Simulation summary

lanthanum yttrium palladium oxide (LaYPd2O5) (space group Pm, #6) by SCAN+rVV10 => electron band mass 1.43 m₀
CuNiP (space group P4/nmm) by PBEsol => cell volume per atom 11.8 A^3/atom
LiCaBN2 (space group I-4m2, #119) by PBEsol => minimum optical phonon frequency ω_min at the Γ point (imaginary modes negative) 115.6 1/cm, ε_∞ (isotropic average) 3.205, long-wavelength refractive index n_∞ averaged over polarisation directions 1.790, extraordinary minus ordinary refractive index 0.195
Ti2Mo2CN (space group Imm2) by optB88-vdW => E_f -0.75 eV atom⁻¹
BaCaPCl (space group R3m) by HSE06 => calculated VBM–CBM gap 2.06 eV
InAlPAs (space group R3m, #160), (0001)-plane biaxial strain: -1% by PET-MAD-S 1.6 (machine-learned potential) => strain energy per atom 2.124 meV/atom, mean in-plane normal stress in the tension-positive convention -1.437 GPa
Ag2SiS3 (space group Cc, #9) by PBEsol => shortest S nearest-neighbour distance 2.085 angstrom, longest S–neighbour distance in the first coordination sphere 2.537 angstrom
SrZn2F6 (space group C2/m), +2.4% biaxial strain in the (001) plane by PBEsol => cell volume per atom 14.9 A^3/atom
ordered MgSe0.5Te0.5 (space group R3m, #160), (0001)-plane biaxial strain: -1.2% by HSE06 => calculated minimum direct energy gap 2.560 eV, strain energy per atom 2.165 meV/atom, mean in-plane normal stress in the tension-positive convention -0.954 GPa
intermetallic BaMn2Bi2 (space group I4/mmm, #139), at 1.5 GPa by HSE06 => cell volume per atom 29.6 A^3/atom
BaCd2Sb (space group P4mm) by PBEsol => minimum optical phonon frequency ω_min at the Γ point (imaginary modes negative) 45.90 1/cm
lithium strontium thallium chloride (LiSrTlCl6) (space group P312, #149) by r2SCAN => direction-averaged hole mass m_h (harmonic mean) 1.497 m₀
Mg4Sb2O (space group I4/mmm, #139), lattice fixed to that of Mg4Bi2O by HSE06 => calculated minimum direct energy gap 1.279 eV
Hf5Ta3V4 (space group I4mm) by PET-OMat-S (machine-learned potential) => maximum phonon frequency at Γ (simulation cell) 252.6 1/cm, formation energy referenced to the P4/nmm phases of Ta2V and Hf2V 57.05 meV/atom
Ta2NbC2Si (space group I4mm, #107), lattice fixed to that of Ta2VC2Si by r2SCAN => N(E) within ~0.2 eV of E_F 0.198 states/eV per atom, orientationally averaged unscreened plasma frequency 3.175 eV, intraband plasma frequency ω_p (E ∥ ab) 3.866 eV, ħω_p,c 0.583 eV, orientation-averaged ρλ product 28.24 10⁻¹⁶ Ω m², in-plane ρ_0 × λ (⊥ c) 19.10 10⁻¹⁶ Ω m²
Rb3NbSeTe3 (space group R3m, #160), (0001)-plane biaxial strain: +1.2% by PBEsol (remark: without LO-TO splitting) => highest-frequency Γ mode without LO–TO splitting 316 1/cm